Computed values

r2SCAN run on am-InGaZnO4, O atom (neighbours Zn at 2.02 Å (which has 4 O), In at 2.15 Å (4 O), In at 2.27 Å (6 O), In at 2.32 Å (3 O); 4.35 Å from the defect) at an O vacancy holding one H (charge 0; as H on metal; the missing O was bonded to 3 In and 1 Zn; nearest metals Zn at 1.8 Å, In at 2.2 Å, In at 2.4 Å, In at 2.4 Å and Ga at 3.7 Å) (remark: a learned potential made the glass; it may ionize in a larger cell; this form is never the stable one in HSE06) finished: integrated s spin density within the atom's PAW sphere = 0.009 electrons, p-orbital spin population in the atom's PAW sphere = 0.042 electrons